Simulation summary

Q: What does HSE06@PBE give for Sr2HfZrO6 (I4/m)?
A: The calculated band gap is 5.67 eV.

Task: estimate the HSE06@PBE result for ordered W0.5Mo0.5O3 (P4mm).
Answer: calculated band gap 1.78 eV